Compound	Space group	System	Method	Remark	Result
gaseous GeH3(hmds)	-	name: (bis(trimethylsilyl)amino)germane	ωB97M-V//ωB97X-D3(BJ)	not checked against measurements	ionisation energy (vertical) 8.61 eV; AIE 8.06 eV
single V adatom on bare Ti-terminated TiN(111)	-	-	r2SCAN+rVV10	this method missed its lab check on metal adatoms; the program warned about an electronic state; the slab's magnetism may be an artefact	adsorption energy relative to the free atom (negative = bound) -4.226 eV
otherwise H-covered Si(001)-2×1	-	band of the Si-Cl stretch of Cl bonded to Si (one mode per cell) at the reacting site before the step Cl* + H* → HCl(g) (with both atoms from the first of two neighbouring top atoms that aren't dimerised (SiH-Cl and GeH-H); each site atom also has an outer H), 2.4 nm² cell	r2SCAN+rVV10	-	harmonic vibrational frequency 532 cm^-1; harmonic frequency with H replaced by D 525 cm^-1
clean GaN(10-10) surface	-	ordered monolayer of the sulfonic acid C12H26O3S (R-SO3H → RSO3* + H*, R = dodecyl, H* on a surface anion)	BEEF-vdW on rev-vdW-DF2 geometries	this kind of calculation missed its lab check	packing density with the lowest energy per molecule among 2.43, 3.04 and 4.06 3.04 molecules/nm²
bare β-Mo2N(001)	-	ordered monolayer of the thiol C12H26S (R-SH → RS* + ½ H2, R = dodecyl), 3.69 molecules per nm², 2 per cell	optB88-vdW on rev-vdW-DF2 geometries	not checked against measurements; r2SCAN+rVV10's magnetism here may be an artefact; the uncoated surface has a lower, rebuilt form	grafting energy per molecule from the vapour onto the ungrafted surface (favourable when negative) -3.37 eV
Si–H bond cleavage in the silicon cluster model Si(SiH3)2(OH)-H by NH2O⁻ in aqueous solution	-	3 further explicit waters, etchant at 1 mol/L, associative path	ωB97M-V/C-PCM//B3LYP-D4	this method missed its lab check	Gibbs free energy barrier at 25 °C (largest rise from the reactants or any preceding minimum) 54.6 kJ/mol; log10(k_Eyring/s⁻¹) per bond at 25 °C with 1 mol/L etchant 3.2
Pt(CH2CHCH2)2 adsorbed on Si-terminated PtSi(011) (axes b < a < c) precovered with 17.7 Pt per nm²	-	1.58 nm² cell	RPBE//rev-vdW-DF2	the same calculation in rev-vdW-DF2 missed its lab check on clean surfaces; the surface itself rearranges; it binds differently on the clean surface	adsorption energy relative to that on the clean surface (positive = destabilized) 0.90 eV
a-InGaZnO (In:Ga:Zn = 1:1:4)	-	Zn atom (neighbours O at 1.84, 1.85 and 1.96 Å; nearest metal Zn at 2.77 Å; 3.69 Å from the defect) at an O vacancy (charge +2; the missing O was bonded to 1 Ga and 3 Zn; nearest metals Ga at 1.8 Å, Zn at 2.0 Å, Zn at 2.3 Å, Zn at 2.5 Å and Ga at 2.9 Å)	r2SCAN meta-GGA	not checked against measurements; a learned potential made the glass; without the cell's charged background, about 0.2 eV higher per unit of positive charge; with the core hole its sign may differ	Zn 1s binding energy shift without final-state effects, relative to the Zn average in the defect-free film 0.90 eV; initial-state chemical shift of the Zn 1s XPS binding energy from the same atom's defect-free value 1.31 eV
a-InGaZnO4 at a low density of 5.24 g/cm³	-	In atom (neighbours O at 2.08, 2.08, 2.17, 2.21, 2.22 and 2.48 Å; nearest metal Ga at 3.02 Å; 3.45 Å from the defect) at an O vacancy holding one H (charge 0; as H on metal; the missing O was bonded to 2 In and 1 Ga; nearest metals Ga at 2.0 Å, In at 2.3 Å, In at 2.9 Å, Ga at 3.0 Å and In at 3.5 Å)	LAK on r2SCAN geometries	not checked against measurements; a learned potential made the glass; it may ionize in a larger cell; the isotropic part lacks core polarization; this form is never the stable one in HSE06	Fermi contact term for ¹¹⁵In 185 MHz; smallest-magnitude principal value of the ¹¹⁵In hyperfine tensor 182 MHz; principal ¹¹⁵In hyperfine coupling constant of intermediate magnitude 182 MHz; strongest principal hyperfine coupling to the indium-115 nucleus 190 MHz
aqueous oxidation of the Si-Ge bond of SiH-Ge at a corner of a ten-atom cage cut from silicon and capped with H, as on a (111) face, with Si elsewhere (a cluster model of SiGe) by peracetic acid	-	3 further explicit waters, etchant at 1 mol/L, one-step oxidation	ωB97M-V/C-PCM//B3LYP-D4	this method missed its lab check; the change with temperature is unreliable; ωB97M-V's barriers for Ge and SiGe are far above those from measured etch rates	log10(k_Eyring/s⁻¹) per bond at 80 °C with 1 mol/L etchant -9.6
polar orthorhombic (Pca21) HfO2 with Al on 6.25% of the cation sites and Mo on 3.12% of the cation sites	-	stress-free, one quasi-random Hf29Al2MoO64 cell	HSE06 on r2SCAN+rVV10 geometries	not checked against measurements	calculated band gap (counting any defect levels) 3.2 eV
wurtzite AlN	P63mc, No. 186	defect pair of C incorporated on the N sublattice and C incorporated on the N sublattice, charge +1, spin 1/2, about Cs symmetry, nucleus: Al with 3 N at 1.87 to 1.90 Å and 1 C at 2.04 Å, 2.04 Å from the atom with the most spin, mean of 2 alike	r2SCAN on HSE06 geometries	this charge is never the stable one; the isotropic part lacks core polarization	a_iso(²⁷Al) 67.7 MHz; ²⁷Al anisotropic hyperfine constant b (A∥ = a + 2b) 9.79 MHz
bond cleavage in SiH3SiH2SiH2* to yield SiH2SiH2* and SiH3* on the Si-terminated HfSi(210) slab (bulk cell with b < c < a)	-	-	harmonic transition-state theory on r2SCAN+rVV10//rev-vdW-DF2	the same calculation in rev-vdW-DF2 missed its lab check on barriers; an adsorbate has partly split; no saddle was found on the path	log10 k_fwd (s⁻¹) at 200 °C 9.6; log10 k_fwd (s⁻¹) at 300 °C 10.3; log10 k_fwd (s⁻¹) at 400 °C 10.9
hydroxylated wurtzite ZnO(0001) with a bridging OH density of 5.6 × 10¹⁴ cm⁻²	-	C atom (in C4H10In; bonded to 2 H, C and In; one of 2 alike) of the adsorbed product of the step O-H* + InEt3 → O-InEt2* + C2H6, coverage 0.92 per nm²	PBEsol ΔSCF on r2SCAN+rVV10 geometries	its lab check passed, but had no case like this; the slab has an unscreened polarization field; the slab's own field lowers the top's lines by roughly 0.2 eV against the substrate's; the product may have lower forms	C 1s binding energy (referenced to the vacuum level of the adsorbate-free surface, calibrated to one measured line) 287.34 eV
first transition state for Si-O bond cleavage by F⁻ in the SiO2 cluster model Si(OH)2F-OSi(OH)3 in water	-	1 further explicit water, etchant at 1 mol/L, associative path; at this point: Si-F forms	B3LYP-D4/C-PCM	-	Si–O(leaving group) distance 1.632 Å; imaginary-mode frequency ν_i (magnitude) 184 cm^-1; Si···F distance for the bond being formed 2.285 Å; ∠(incoming group···central atom–leaving group) 85 degrees
bare β-Ga2O3(010)	-	reaction Ga(tfac)* + Htfac(g) → Ga(tfac)2* + H* (on O) (tfac = trifluoroacetylacetonate) at a top Ga atom (originally bonded to 3 O), 1.37 nm² cell	rev-vdW-DF2//r2SCAN+rVV10	not checked against measurements; a state may be metastable; crowded by its periodic images; the surface is metastable, as it has a lower form	reaction energy ΔE for taking up the ligand -2.15 eV
the aqueous cleavage of the Si-O bond of Si(OSiH3)(OH)2-OH (a cluster model of SiO2) by water (helped by H3PO4)	-	3 further explicit waters, etchant at 1 mol/L, associative path	LC-ωPBE-D3(BJ)/SMD//B3LYP-D4	this method missed its lab check	Gibbs free energy barrier at 25 °C (largest rise from the reactants or any preceding minimum) 77.0 kJ/mol; log10(k_Eyring/s⁻¹) per bond at 25 °C with 1 mol/L etchant -0.7
an extra La atom in densified amorphous SiO2	-	mean over cells' lowest sites	DD-PBE0 on r2SCAN geometries	not checked against measurements; the glass is a bond-switching model; charge or spin leaves the guest in some cells	ε(+/0) − E_v 7.66 eV
monoclinic HfO2	P21/c, No. 14	Be incorporated on the Hf sublattice, charge -1, spin 1/2, about C1 symmetry, nucleus: O with 3 Hf at 2.05 to 2.10 Å, 2.83 Å from the atom with the most spin	DD-PBE0 on HSE06 geometries	this charge is never the stable one	Fermi contact hyperfine coupling a_iso of ¹⁷O -3.94 MHz; ¹⁷O anisotropic hfi parameter (A∥ − a)/2 -2.47 MHz; oxygen-17 quadrupole coupling constant (QCC) 0.87 MHz; net unpaired spin inside the atomic Voronoi polyhedron 0.011 electrons
4H-SiC	-	Rh interstitial, 4H polytype, charge +3, atom: Rh with 6 C at 2.16 to 2.20 Å and 6 Si at 2.18 to 2.67 Å, part of the defect	r2SCAN ΔSCF	such values missed their lab check, which had only other elements	initial-state component of the Rh 3d XPS chemical shift, referenced to the rhodium interstitial in the -1 charge state 4.40 eV
amorphous indium-zinc oxide (1:5 In:Zn)	-	Zn atom (bonded to 4 O; 2.68 Å from the defect) at interstitial H (charge +1; as a hydroxyl; nearest metals Zn at 2.3 Å, Zn at 2.4 Å, Zn at 2.6 Å, Zn at 2.7 Å and Zn at 2.8 Å)	r2SCAN meta-GGA	not checked against measurements; a learned potential made the glass; includes a lasting rearrangement of the glass; without the cell's charged background, about 0.2 eV higher per unit of positive charge; with the core hole its sign may differ	Zn 1s binding energy shift without final-state effects, relative to the Zn average in the defect-free film -0.12 eV; initial-state chemical shift of the Zn 1s XPS binding energy from the same atom's defect-free value -0.19 eV
adsorbed NH2 on Ge(110):H with every surface Ge site bearing one H	-	coverage 0.74 per nm², reacted: NH3 (with H from the surface, unbound)	rev-vdW-DF2//r2SCAN+rVV10	not checked against measurements; other products may be lower	reactive adsorption energy E_ads vs. gas-phase adsorbate (more negative = stronger binding) -2.07 eV
amorphous gallium-zinc oxide (5:1 Ga:Zn)	-	Ga atom (bonded to 5 O; 3.61 Å from the defect) at an O vacancy (charge +2; the missing O was bonded to 2 Ga and 2 Zn; nearest metals Ga at 2.2 Å, Ga at 2.4 Å, Zn at 2.5 Å, Zn at 2.8 Å and Ga at 3.4 Å)	r2SCAN meta-GGA	such values missed their lab check; a learned potential made the glass	⁷¹Ga NMR quadrupolar coupling parameter C_Q 18.5 MHz; EFG tensor asymmetry 0.68
a-InGaZnO (In:Ga:Zn = 1:4:1)	-	Ga atom (with a share of the trapped electrons; neighbours O at 1.83 and 1.95 Å; H at 2.14 Å; nearest metal In at 2.68 Å; 2.06 Å from the defect) at an O vacancy holding one H (charge -1; as H on metal; the missing O was bonded to 3 Ga; nearest metals Ga at 1.5 Å, Ga at 2.1 Å, Ga at 2.4 Å, Ga at 3.7 Å and Ga at 3.8 Å)	LAK on r2SCAN geometries	such values missed their lab check; a learned potential made the glass; metals trap two of the electrons, and in HSE06 such forms are almost never as stable as charge +1; the sign means little, as η is near 1	⁷¹Ga NMR quadrupolar coupling parameter C_Q -44.0 MHz; EFG tensor asymmetry 0.90